DFT results

Formula	Symmetry	System	Functional	Remark	Result
Pt(111) with 0.9×10¹⁴ Br/cm² on its terrace	-	etch step *Pt + *Br → PtBr(g) (the Pt is an adatom, and takes Br from the terrace), 1.07 nm² surface cell	r2SCAN+rVV10	not checked against measurements; another form of the site takes a further ligand with no barrier; its electronic state is in doubt; the open-shell product is less sure; the saddle may be that of another motion	overall activation energy with desorption included, taken as the largest climb from any state to a later one 4.69 eV
monoclinic InGaZnO<sub>4</sub>	P2/m	F<sub>i</sub>, Ga and Zn ordered in rows, charge -1, Cs symmetry, local vibrational mode: the 3rd highest of 3, mostly of atoms other than the defect's F	PBEsol at r2SCAN's lattice	its lab check passed, but had no case like this; may lie within the host's longitudinal optical band	harmonic vibrational wavenumber 699 cm-1